formula	symmetry	case	theory	remark	ionization energy [eV]
Cs2PdS2	Cmc21	(100) surface, 7.4 Å film	DFT (r2SCAN)	-	2.72
In$_{5}$N$_{2}$P$_{3}$ (010)	No. 8	slab thickness = 5.8 Å	DFT (r2SCAN)	-	5.32
BaIn2Te4	I422	(100) surface, 4.2 Å film	DFT (LDA)	-	5.56
GaIn$_{3}$NAs$_{3}$ (010)	No. 8	slab thickness = 10.1 Å	DFT-PBEsol	-	4.98
SnPb$_{3}$Se$_{4}$	-	(110)-oriented slab, thickness ≈ 12 Å, indexed as {100} in the underlying cubic cell, Ge substituted for the outermost Sn	DFT (r2SCAN)	-	4.47
OsCs$_{2}$O$_{2}$F$_{4}$ (010)	No. 12	slab thickness = 6.3 Å	hybrid DFT (HSE06)	-	5.89
AlNaP$_{2}$Se$_{6}$	-	arsenic on the phosphorus site in a sheet, dopant: As, 12.5%	DFT (r2SCAN)	-	6.45
TlBaSb (10$\bar{1}$0)	No. 186	slab thickness = 12.6 Å	DFT (r2SCAN)	-	3.29
GaSBr	No. 31	2D sheet, 2 ML	SCAN	-	6.91
SnW$_{2}$S$_{4}$Se$_{2}$	-	neutral antisite tin on the selenium sublattice (8-fold site) in a sheet, cell size N$_{atoms}$ = 27	PBE0@PBE	doubtful	5.78
VCdI4	-	neutral V-on-I antisite (next to 1 Cd and 2 V) in a sheet, 36-atom cell	hybrid DFT (HSE06)	doubtful	5.43
RbSbO$_{2}$ (001)	No. 15	slab thickness = 9.3 Å	DFT-PBEsol	-	4.41